compound; space group; system; functional; remark; a_iso(¹⁴N) [MHz]; nitrogen-14 anisotropic hyperfine parameter (A∥ − a)/2 [MHz]
wurtzite AlN; P63mc; Li on Al's site next to Li on Al's site, charge -1, spin 1/2, about C1 symmetry, nucleus: N with 1 N at 1.40 Å, 1 Li at 1.95 Å and 2 Al at 1.95 Å, with the most spin; r2SCAN on HSE06 geometries; "the ground state is unsure; in a test radical the isotropic part was over 25% off the all-electron value"; 29.7; 23.4